Computed values

## In3Ga3As2P3Sb in Pm
MS2 results
remark: doubtful: it includes the strain energy of another functional's geometry
ΔH_mix relative to In3Ga3As5Sb (Pm) and In3Ga3P5Sb (Pm): 4.415 meV per atom